First-principles data

bulk MnCl2 in R-3m, etch reaction MnCl2(s) + H(Me2amd)(g) → MnCl(Me2amd)(g) + HCl(g) (Me2amd = N,N'-dimethylacetamidinate) | RPBE//r²SCAN+rVV10 (remark: only r2SCAN+rVV10 has a lab check's verdict) | overall ΔE per removed atom: 1.36 eV
rutile SnO₂(110) fluorinated to a coverage of 9.3 F atoms/nm², reaction Sn* + 4 F* + 2 NH3(g) → Sn vacancy + SnF2(NH2)2(g) + 2 HF(g) at a top Sn atom (originally bonded to 5 O and 1 F), surface unit cell of 1.29 nm² | HSE06-D3(BJ)//r²SCAN+rVV10 (remark: r2SCAN+rVV10 missed its lab check on which materials etch; sensitive to the slab's thickness) | overall ΔE per removed atom: 6.35 eV